Computed values

1. Sr2PbMnO6 (P21/c): HSE06 computed VBM–CBM gap 1.63 eV
2. MnCo2Na3O6 (C2/m): HSE06 computed VBM–CBM gap 2.80 eV
3. FeMnCl6 (C2/m): HSE06 computed VBM–CBM gap 1.45 eV
4. Pu2LiRb3S6 (C2/m): HSE06 computed VBM–CBM gap 1.65 eV
5. Na2LaHoTe4 (P2/m): HSE06 (remark: 4f levels left out) computed VBM–CBM gap 1.89 eV
6. V4NaO8 (Cm): r²SCAN+U computed VBM–CBM gap 0.45 eV
7. Ga8Fe4Zr (I4/mmm): HSE06 computed VBM–CBM gap 0.00 eV
8. Mn3Ag2Sr4O8Se2 (I4/mmm): HSE06 computed VBM–CBM gap 0.00 eV